[r²SCAN] a-In–Ga–Zn–O with cation ratio In:Ga:Zn = 1:4:1, O atom (bonded to 2 Ga and 1 Zn; 3.42 Å from the defect) at an O vacancy (charge 0; the missing O was bonded to 3 Ga; nearest metals Ga at 1.6 Å, Ga at 1.7 Å, Ga at 2.4 Å, Ga at 2.8 Å and Ga at 3.2 Å) (remark: not checked against measurements; a learned potential made the glass; with the core hole its sign may differ): O 1s XPS binding energy shift (initial-state approximation) referenced to the mean of all O sites in the defect-free film = -0.30 eV, initial-state O 1s core-level shift (CLS) from the same atom's binding energy in the pristine structure = 0.07 eV
[r²SCAN+rVV10] SiH2(NMe2)2 adsorbed on β-Si3N4(0001) with 6.0 NH2 and 6.0 NH per nm², adsorbed as the whole molecule, 0.67 per square nanometre (remark: not checked against measurements): ΔE_ads (negative means binding) = -0.55 eV
[a mean-field microkinetic model on r²SCAN+rVV10//rev-vdW-DF2 (worse than guessing on published processes)] WSi2 film grown by thermal ALD from sequential W(CH3)6 and SiH4 exposures, in that order, on Si-terminated tetragonal-phase WSi2(112), doses: 10 Pa for 2 s then 100 Pa for 10 s, with 5 s purges (remark: this model missed its lab check; growth from the precursor alone may be false; the model has no sink for the precursor's carbon, so any that stays limits growth; saturation is unsure, as dense layers rebuild the surface; self-limited growth, with solid SiC favoured; the precursor alone deposits more if its residues can form a compound; growth that counts as self-limited may still rise with the dose): net growth per cycle (GPC) of Si at 300 °C = 4.4 atoms/nm², net growth per cycle (GPC) of W at 300 °C = 2.2 atoms/nm², net growth per cycle (GPC) of Si at 400 °C = 11 atoms/nm², net growth per cycle (GPC) of W at 400 °C = 5.5 atoms/nm²
[LAK] interstitial O in a stack of amorphous Al2O3 between TaN(001) electrodes with 4.8 more O per nm², 3.3 Å inside the electrode from interface 1, 8.0×10¹³ per cm² (remark: one site in one model; only its sign was checked against measurements): shift of the metal/oxide barrier for electrons (positive toward higher effective work function) = -0.01 eV
[ωB97M-V/SMD//B3LYP-D4] Si–N bond cleavage in the silicon nitride cluster model SiF3-NHSiH3 by two HF molecules in aqueous solution, microsolvated by 3 additional H2O, c(preassociated etchant) = 1 mol/L, associative path (remark: this method missed its lab check): ΔE_elec of the adduct intermediate Int3 vs. separated reactants = -151.7 kJ/mol, electronic energy of the exit-channel complex relative to the separated-reactant asymptote = -144.4 kJ/mol
[transition-state theory on r²SCAN+rVV10] bare Ru(0001) surface, reaction [C2H5S]* + HfCp(NMe2)3 → NMe2* + [C2H5S]Hf(C5H5)(NMe2)2 (HfCp(NMe2)3 = (cyclopentadienyl)tris(dimethylamido)hafnium) at a full inhibitor layer of ethanethiol (bound by EtSH → C2H5S* + ½ H2; 6.3 per nm²), less one molecule per cell,, surface cell area 1.57 nm², p = 10 Pa (remark: not checked against measurements; from a constrained structure, not a true saddle; the final products' energy is unknown; with estimated vibrations): log10 of the net rate per site in s⁻¹ at 150 °C, for this reaction in the absence of competing ones = -48.6, log10 of the net rate per site in s⁻¹ at 250 °C, for this reaction in the absence of competing ones = -40.6, log10 of the net rate per site in s⁻¹ at 350 °C, for this reaction in the absence of competing ones = -35.2
[r²SCAN+rVV10] bare (10-10)-oriented wurtzite ZnO surface, etch step CH2F2(g) → CH2F (on 1 O and 1 Zn) + F (on 1 Zn) (CH2F2 breaking its C-F bond), periodic slab with a lateral area of 1.34 nm²: highest occupied level of the slab relative to the vacuum level before reaction = -5.91 eV, pre-reaction lowest unoccupied energy level of the slab with respect to vacuum = -4.68 eV, change Δp in the outward component of the cell's electric dipole moment from the starting surface to the activated complex = -0.13 e Å
[HSE06-D3(BJ)//r²SCAN+rVV10 with a CCSD(T) cluster correction] otherwise H-covered Ge(110), reaction Br* + H* → HBr(g) (recombinative desorption) at two bonded surface atoms (Ge-Br and Sn-H), 1.36 nm² cell (remark: r2SCAN+rVV10 missed its lab check on barriers): barrier height = 1.91 eV, reverse activation energy from the adsorbed products = 0.36 eV, overall energy barrier including desorption (largest rise from any state to a later one) = 1.91 eV
[r²SCAN+rVV10] Si(111) covered by 1 ML Cl (one per top Si atom), etch step (*Si)3SiCl + Cl2(g) → (*Si)2SiCl2 + *SiCl (Cl2 breaking the Si-Si back bond), lateral cell area of 1.15 nm²: zero-point energy change upon adsorption prior to reaction = 0.01 eV
[ωB97X-D3(BJ)] the transition state of the gas-phase abstraction RhCl3 + CH3 → RhCl2 + CH3Cl, doublet path, step 1 of 2: rhodium–chlorine distance for the bond that the reaction cleaves = 2.24 Å, Mayer bond order (MBO) of the Rh–Cl bond cleaved during the reaction = 0.82, C–Cl distance (bond formed in the reaction) = 2.17 Å, Mayer bond order of the C–Cl bond formed in the reaction = 0.51
[r²SCAN+rVV10] H-precovered Si(001)-(2×1), reaction site excepted, with one As atom as the nearest non-bonded top-layer neighbour of like type, reaction Si2H6(g) → SiH3* + SiH3* (dissociative adsorption) at the two atoms of one dimer (bare Si and bare Si), As left uncapped by H, simulation cell 2.36 nm² in area: d_Si–Si in the final state (FS), shorter of two bonds formed = 2.34 Å, length after reaction of the longer of the two Si-Si bonds formed = 2.34 Å
[optB88-vdW on rev-vdW-DF2 geometries] Al2O3(0001) (α phase, clean surface), ordered monolayer of the phosphonic acid C4H11O3P (R-PO(OH)2 → RPO3H* + H*, R = butyl, H* on a surface anion), 3.41 molecules/nm², 2 per cell (remark: this kind of calculation missed its lab check; such changes were mostly too negative; protons moved, so the layer isn't quite the equation's product; includes a rearrangement of the surface): surface-dipole contribution to the work function change on coating (vacuum-level step, no band bending) = -0.53 eV
[r²SCAN] TiAl (space group No. 123), interstitial H, lowest-energy site, H coordinated by 2 Al and 4 Ti (remark: run without spin, though r2SCAN would give the crystal moments; rough, from a coarse k-mesh): V_rel = 1.4 Å^3
[ωB97M-V//r²SCAN+rVV10] a-SiO2 with a surface OH coverage of 4.1 per nm², inhibitor layer of imidazole (bound by imidazole → imidazole*), lateral cell area: 1.45 nm² (remark: r2SCAN+rVV10 missed its lab check on layers' densities and losses; one patch of a glass that a learned potential made; the slab has a lower form; this layer may not form): reaction energy per added molecule from 4.1 to 4.8 per nm² = -0.84 eV, reaction energy per added molecule from 4.8 to 5.5 per nm² = -0.09 eV
[PBEsol on r²SCAN+rVV10 geometries] wurtzite-phase Al0.67Sc0.33N (0001) layer between two grounded Hf (0001) contacts, single-domain film of 8 cation layers, zigzag-chain ordering of the minority cation, hcp Hf coherently strained to the film (remark: the same calculation in HSE06 missed its lab check; an interface reacted; a band edge is near the Fermi level in r2SCAN+rVV10, so carriers may spill into the film): electron injection barrier at the electrode from which the polarization points away = -0.02 eV, electron barrier height for polarization directed toward the interface = 0.65 eV, hole Schottky barrier height with polarization pointing away from the interface = 2.73 eV, Φ_p (P pointing toward the interface) = 2.05 eV
[RPBE ΔSCF on r²SCAN+rVV10 geometries] 0.5 ML O(3-fold hollow)/Mo(110)-(2×1), Cl atom (bonded to Mo; Cl-Mo 2.26 Å) of intact adsorbed MoCl5, adsorbate coverage of 0.89 per nm² (remark: not checked against measurements; partly dissociated, with a bond stretched by over 18%; at best metastable, as a reacted form is lower; a charge-transfer final state, so the main line may lie higher): Cl 2p3/2 core-level shift (CLS) from Cl bound to H in gas-phase HCl after conversion to the vacuum scale by adding the adsorbate-free surface's work function = -4.49 eV
[RPBE//rev-vdW-DF2] reaction Ir(MeCp)(chd)* + O* → Ir(cyclo[C(CH2)CHCHCHCH])(chd)* + OH* on Ir(211), chd: 1,3-cyclohexadiene: activation energy relative to the separately adsorbed reactants = 2.51 eV
[ωB97M-V//PBE0-D3(BJ)] gas-phase reaction Sn(NH2)4 → Sn(NH2)3 + NH2 (remark: not checked against measurements): bond dissociation energy at 298 K (as an enthalpy) = 307.3 kJ/mol, reaction Gibbs free energy at 298 K and 1 bar = 257 kJ/mol, reaction Gibbs free energy at 500 K and 1 bar = 223 kJ/mol, reaction Gibbs free energy at 700 K and 1 bar = 189 kJ/mol
[scalar-relativistic r²SCAN] an isolated pair of neutral K and Ca atoms, lowest electronic state found, spin-unrestricted: ⟨S²⟩ value at R = 3 Å = 0.94, ⟨S²⟩ value at R = 3.25 Å = 0.79, ⟨S²⟩ value at R = 3.5 Å = 0.79, ⟨S²⟩ value at R = 3.75 Å = 0.79
[HSE06+rVV10 on r²SCAN+rVV10 geometries] one Rh atom on unsupported monolayer 1H-MoS2 with a 21.8° tilt boundary of pentagon-heptagon pairs, S-S bonded (remark: not checked against measurements; assumes that the spin changes freely; leaving the opening costs more): permeation barrier across the sheet, referenced to the lowest-energy site = 2.04 eV
[optB88-vdW//rev-vdW-DF2] decomposition of adsorbed Mo(NH3)F4 to adsorbed MoF4 and NH3 over the Mo/N-terminated (001) surface of β-Mo2N (remark: the same calculation in rev-vdW-DF2 missed its lab check; the barrier may be too low, as DFT didn't follow the whole path): E_TS − E_IS, with the adsorbed reactant as initial state = 0.98 eV
[transition-state theory on ωB97M-V//r²SCAN+rVV10] 2×1-reconstructed Si0.5Ge0.5(100) surface, one H per dimer atom, etch step (*Ge)GeF3 + HF(g) + H2O(g) → *GeH + GeF4(g) + H2O(g) (HF breaking the last Ge-Ge back bond, with H2O as the proton's relay; once the site has reacted with 2 HF), lateral cell area of 1.22 nm² (remark: r2SCAN+rVV10 missed its lab check on barriers; one random arrangement of the alloy): log10 of the unimolecular rate constant in s⁻¹ at 25 °C, adsorbed state to transition state = -28.3, log10 of the unimolecular rate constant in s⁻¹ at 250 °C, adsorbed state to transition state = -11.4, log10 of the unimolecular rate constant in s⁻¹ at 600 °C, adsorbed state to transition state = -2.4
[r²SCAN ΔSCF] monoclinic HfO2(010) between W(110) electrodes, Hf atom (bonded to 5 O at 2.03 to 2.49 Å and 1 W at 3.23 Å; 2.7 Å into the monoclinic HfO2(010) from the electrode's outer plane) in a stack (remark: atoms' shifts narrowly missed their lab check; one small model of the interface; a final state screened by an electron from the metal, up to 1 eV under the poorly screened one; the oxide's binding energies are probably too high): Hf 4f chemical shift with respect to HfF4 vapour (solid's binding energy from the Fermi level, vapour's from the vacuum level) = -9.22 eV
[r²SCAN] RhAl (space group Pm-3m), slip by 1/2[11-1] on (112) (remark: not checked against measurements): maximum restoring stress, relaxation along the plane normal only = 15.34 GPa, generalized stacking fault energy (GSFE) at the end of the slip path, relaxed only normal to the fault plane = 1567 mJ/m²
[PBE0-D3(BJ)//ωB97X-D3(BJ)] reaction NiHBr(g) + e⁻ → NiH(g) + Br⁻(g) (remark: not checked against measurements): 0 K thermochemical limit for the reaction = -0.32 eV
[ωB97X-D3(BJ)] product complex for the gas-phase protonolysis reaction RhF6 + N2H4 → Rh(NH2NH)F5 + HF, total spin 3/2: ΔS with respect to the free reactants at 298 K and 1 bar = -119.8 J/(mol K), sum of Hirshfeld charges on the atoms of the first reactant = -0.48 e, total spin population on the atoms of the first reactant = 2.05
[r²SCAN] bcc Mo(110) / 4 atomic planes of hcp Ti(0001) / bcc W(110) junction, lowest layer listed first, matched at 15:14:15 surface cells, strain within 1.2%, close-packed rows parallel (remark: an idealized interface): Ti–W interlayer distance (W on top) = 2.30 Å, smallest Ti–W nearest-neighbour separation across the upper Ti/W interface = 2.68 Å
[HISS] m-HfO2, interstitial Mo, spin-polarized, total moment 2 μB at charge state +2 and 1 μB at charge state +1, not the lowest-energy structure but a metastable one at charge state +1 (remark: such values missed their lab check): PL FWHM (0 K, electron capture, initial charge +2) = 0.50 eV
[r²SCAN-D4//ωB97X-D3(BJ)] the gas-phase oxidative addition RhH(CO)3 + HCl → RhH2Cl(CO)3 (remark: the same calculation in ωB97M-V missed its lab check on transition metals' reaction enthalpies): enthalpy change of the reaction at 298 K = -37.8 kJ/mol
[LDA on r²SCAN geometries] InAs (space group No. 216), slip by 1/2[1-10] on the (111) plane, glide set (remark: not checked against measurements): γ_us (normal relaxation only) = 2819 mJ/m²
[ωB97M-V without VV10//ωB97X-D3(BJ)] gaseous AlEtCl2, name: dichloro(ethyl)aluminium: permanent dipole moment = 2.12 D
[LAK on r²SCAN geometries] a-In–Ga–Zn–O with cation ratio In:Ga:Zn = 3:1:1, O atom (bonded to 4 In at 2.11 to 2.36 Å), non-defective cell, melt-quench realization 1 (remark: such values missed their lab check; a learned potential made the glass): ¹⁷O quadrupolar coupling constant C_Q = 2.65 MHz